Simulation summary

a-Al2O3 (7.2 OH/nm²), surface Al atom (bonded to 5 O, and to F of the adsorbate; 1.9 Å below the adsorbate-free surface's top heavy atom) beside intact adsorbed HfF4, coverage 0.90 per nm²; r²SCAN ΔSCF on r²SCAN+rVV10 geometries (remark: its lab check passed, but had no case like this; one small patch, and a learned potential made the glass; the surface is metastable, as it has a lower form; a bond of the surface opens); ΔBE(Al 2p3/2) vs. the substrate peak 0.66 eV; initial-state component of the Al 2p3/2 binding energy shift with respect to the substrate line 0.45 eV; core-hole screening contribution to the Al 2p3/2 BE shift relative to the substrate signal 0.21 eV